formula	space group	system	functional	remark	result
ordered Sn<sub>0.75</sub>Ge<sub>0.25</sub>F<sub>2</sub>	C2	-	DFT-PBE	-	electron effective mass 0.81 electron masses
CaIn<sub>2</sub>Si<sub>2</sub>	P4mm	magnesium atom occupying an indium lattice site (Mg<sub>In</sub>), 25% Mg doping	DFT (r2SCAN)	doubtful	density of states within about 0.4 eV of the Fermi level 0.277 states/eV per atom
LaY<sub>3</sub>N<sub>4</sub>	Pm-3m	-	DFT (r2SCAN)	-	formation energy -1.84 eV per atom
ZrIrNi<sub>2</sub>Si<sub>4</sub>	Pm	-	PET-OMat-S (machine-learned potential)	-	shear modulus (Hill average) 59.10 GPa; Young's modulus (Hill average) 157.0 GPa; highest zone-centre vibration of the computed cell 433.2 cm⁻¹; Poisson's ratio (Hill average) 0.328; longitudinal speed of sound in a polycrystal 5.569 km/s; transverse speed of sound in a polycrystal 2.817 km/s
Sn<sub>2</sub>CGe	P-4m2	neutral carbon vacancy (V<sub>C</sub>), 32 atoms/cell	PBE+D3(BJ)	-	density of states within about 0.4 eV of the Fermi level 0.301 states/eV per atom
Mg2Hg2STe3	Pmm2	-	DFT (r2SCAN)	-	volume 31.8 Å³ per atom
TaNb2CN2	P3m1	B substituting for C, 1 in 4	DFT-PBE	-	lattice constant a 3.001 Å; lattice constant c 8.637 Å; mean distance from the doped site to its 6 nearest neighbours 2.259 Å; change in volume per atom 0.923 %
SnO	Pmmn	Ga substituting for Sn, under -1.6% of biaxial strain in the (100) plane, 25% Ga	rev-vdW-DF2	-	lattice constant a 3.777 Å; lattice constant b 3.725 Å; lattice constant c 4.672 Å; mean distance from the doped site to its 4 nearest neighbours 2.075 Å; change in volume per atom -5.231 %
Mg7ZnO8	Cmmm	F substituting for O (site 2 of 4), 1 in 16	DFT (LDA)	-	lattice constant a 5.955 Å; lattice constant b 11.89 Å; lattice constant c 4.215 Å; mean distance from the doped site to its 6 nearest neighbours 2.195 Å; change in volume per atom 2.936 %
ScBC	P6<sub>3</sub>/mmc	(11-20) surface, film thickness 8.7 Å	DFT-PBEsol	-	work function 3.51 eV
Ge<sub>2</sub>SiC	P3m1	neutral carbon vacancy (V<sub>C</sub>), 36 atoms/cell	DFT-PBEsol	-	density of states within about 0.4 eV of the Fermi level 0.163 states/eV per atom
cubic Laves phase CaRh<sub>2</sub>	-	-	r2SCAN+rVV10	-	density of states within about 0.4 eV of the Fermi level 0.894 states/eV per atom